Calculated properties

Within SCAN, LiBeAs(100) surface (space group P4/nmm, #129) (d_slab = 3.7 Å) is found to have a theoretical band gap of 1.78 eV. CsMoFeP2 (space group I-4m2, #119) was studied in DFT-PBE, where its DOS within ~0.2 eV of EF equals 0.894 states/eV per atom, its spin polarization near the Fermi level equals -43.90 % and its max. atomic spin moment ms equals 2.197 μ_B. ZnIn2Te2Se2 (space group Fmm2, #42) was studied in rSCAN, where its harmonic average of the effective mass of holes over crystal directions equals 0.253 m0. Within DFT-PBEsol, Y2InGaO6 (space group R3) is found to have a mean atomic volume of 12.7 Å³/atom.